Calculated properties

Compound & Symmetry & Case & Functional & Hydrolysis reaction energy ΔE for H$_{2}$Te generation [eV per H₂O] \\
\hline
Li$_{3}$Mg$_{2}$SbTe$_{2}$ & I-4m2 & anion: Te & DFT (r2SCAN) & -0.64 \\